Computed values

| Crystal | System | Method | Remark | Electronic free energy relative to AbbA BccB stacking with 3×10¹³ holes per cm² [meV per unit cell] | Electronic free energy relative to AbbA BccB stacking with 1×10¹³ holes per cm² [meV per unit cell] | Electronic free energy relative to AbbA BccB stacking with 0.3×10¹³ holes per cm² [meV per unit cell] | Electronic free energy relative to AbbA BccB stacking with no carriers [meV per unit cell] | Electronic free energy relative to AbbA BccB stacking with 0.3×10¹³ electrons per cm² [meV per unit cell] | Electronic free energy relative to AbbA BccB stacking with 1×10¹³ electrons per cm² [meV per unit cell] |
|---|---|---|---|---|---|---|---|---|---|
| stack of two identically oriented GaS monolayers with a lateral offset midway between those of AbbA BccB and AbbA CaaC | sites labeled bottom to top, uppercase for anions, carriers induced equally by top and bottom gates, Fermi-Dirac occupations at 300 K, frozen geometry | r²SCAN+rVV10 | not checked against measurements | 13.76 | 13.48 | 13.31 | 13.23 | 13.26 | 13.29 |